Calculated properties

## Ba6RhSb2 in P31m, No. 157, neutral v_Ba (11-fold site), 27-atom supercell
hybrid DFT (HSE06) results
remark: doubtful: a label or description may not fit the structure that was computed
electronic density of states near the Fermi level (within about 0.4 eV): 0.601 states/eV per atom

## Sc3Ru2Pt in P-3m1, No. 164, Ni_Pt, 1 out of 6
DFT (r2SCAN) results
electronic density of states near the Fermi level (within about 0.4 eV): 0.400 states/eV per atom

## Sr5Au2Sn5 in C2/m, No. 12
rev-vdW-DF2 results
electronic density of states near the Fermi level (within about 0.4 eV): 0.541 states/eV per atom

## Sr4Pd5Zn3 in P-6m2, No. 187, Cu_Pd (site 2 of 4), 1 out of 15
HISS results
electronic density of states near the Fermi level (within about 0.4 eV): 0.337 states/eV per atom

## Sc5GaTe4 in I4/m, No. 87, neutral v_Te, 30-atom supercell
DFT (PBEsol) results
electronic density of states near the Fermi level (within about 0.4 eV): 0.538 states/eV per atom

## In9GaSn2 in P4/mmm, No. 123, neutral In_Sn, 24-atom supercell
r2SCAN-L results
electronic density of states near the Fermi level (within about 0.4 eV): 0.492 states/eV per atom

## V3C in Cmcm, Ta substituting for V (15-fold site), 1 in 18
SOGGA11 results
electronic density of states near the Fermi level (within about 0.4 eV): 0.576 states/eV per atom

## Sr2Au4SnGe3 in P-4m2, No. 115
DFT (r2SCAN) results
electronic density of states near the Fermi level (within about 0.4 eV): 0.369 states/eV per atom

## cubic perovskite BaNbO3 in Pm-3m, Re substituting for Nb, 1 in 8
DFT (PBEsol) results
remark: doubtful
electronic density of states near the Fermi level (within about 0.4 eV): 0.253 states/eV per atom

## Ru2CoCu4Al in R3m, No. 160, Zn_Al, 1 out of 4
DFT (r2SCAN) results
electronic density of states near the Fermi level (within about 0.4 eV): 0.574 states/eV per atom
electron spin polarization in an energy window around EF: -10.05 %
total spin magnetic moment of the cell: 13.71 μB
largest on-site spin moment: 2.113 μB

## Zr3GeSi in C2/m, No. 12
DFT-LDA results
electronic density of states near the Fermi level (within about 0.4 eV): 0.719 states/eV per atom

## Sn3Ge4Si5 in P1, No. 1, neutral v_Ge (site 4 of 4), 24-atom supercell
DFT (PBEsol) results
electronic density of states near the Fermi level (within about 0.4 eV): 0.208 states/eV per atom